DFT results

compound  space group  method  atomic volume [Å³/atom]
TlAuI6  C2/m  DFT (PBEsol)  38
ZnInGaSe2Te2  C2  HSE06 hybrid DFT  30